RhPoBr, neutral Po vacancy (V(Po)) in a sheet, 36 atoms/cell / HISS (remark: doubtful) / E_vac − E_VBM: 5.4 eV
In₈NiSc₂ [P4/mmm], neutral Sc vacancy (V(Sc)), 33-atom cell, μi = μi(pure element) / PET-MAD-S 1.6 (machine-learned potential) / defect formation enthalpy ΔHf: 1.5 eV
SnAuSc(101̄0) surface [P6₃mc], d_slab = 11.8 Å / r²SCAN+D3(BJ)-ATM / DOS within ~0.2 eV of EF: 0.423 states/eV per atom
Ta₃GeSi₅(001) surface [C2], d_slab = 6.6 Å / PBEsol / surface energy γ: 2.6 J m-2
AlCuPt₂ [Pmmm], neutral Al vacancy (V(Al)), 32 atoms/cell / r²SCAN / mean radial displacement of the defect's first coordination shell (positive outward): -0.028 Å / maximum host-atom displacement: 0.136 Å
Cd5Hg2Te7 [Cm], As substituting for Te (site 3 of 7), 1 in 21 / r²SCAN / lattice parameter a: 8.009 Å / lattice constant b: 4.623 Å / c lattice constant: 26.51 Å / average nearest-neighbor distance at the 4-coordinate dopant site: 2.594 Å / relative change in volume per atom: -1.187 %
zinc-blende CdTe [F-43m] / HSE06 / theoretical maximum gap around the Fermi energy: 1.574 eV / theoretical electronic gap between occupied and empty levels: 1.574 eV; vs measured: band gap 1.5 eV (zinc blende)
ZnNi₁₄Nb [P4/mmm], neutral Zn on the Ni site (Zn(Ni)) (site 3 of 5), 32 atoms/cell / PBEsol / DOS within ~0.4 eV of EF: 1.303 states/eV per atom / spin polarization ratio near the Fermi energy: -35.32 % / total spin magnetic moment of the cell: 8.544 μ_B / largest local magnetic moment (spin contribution): 0.668 μ_B
Mg₃CaSr₂(110) surface [P4/mmm], d_slab = 11.5 Å / LDA (remark: doubtful: it includes the strain energy of another functional's geometry) / surface energy γ: 0.6 J m-2
ordered Ge₀.₇₅Si₀.₂₅ [P3], Si-site Sb (Sb(Si)) (site 1 of 3), 16.7% Sb doping / r²SCAN / lattice parameter a: 6.933 Å / c lattice constant: 6.549 Å / average nearest-neighbor distance at the 4-coordinate dopant site: 2.625 Å / relative change in volume per atom: 3.082 %
Sn₂InAu₂Sb [R3m], neutral Sb vacancy (V(Sb)), 24 atoms/cell / r²SCAN / mean radial displacement of the defect's first coordination shell (positive outward): -0.095 Å / maximum host-atom displacement: 0.213 Å
Zn₂Sr(101̄0) surface [P6₃/mmc], d_slab = 5.0 Å / HSE06 / workfunction: 2.5 eV